First-principles data

With PBE, we obtain for Sn3Pb3C4Ge2 in P3m1 (at 4.5 GPa) a density of states within about 0.4 eV of the Fermi energy of 0.197 states/eV per atom.
With r2SCAN, we obtain for BaNb4V2O16 in Amm2 a largest local spin magnetic moment μ_spin of 0.000 Bohr magnetons.